[DFT (PBEsol)] 2H-tungsten disulphide [P6₃/mmc, No. 194], V(W)-Hᵢ, 2H polytype, lattice fixed to experiment, defect charge -1, point group Cs (remark: the ground state's spin is unsure): H–S bond length at the defect = 1.376 Å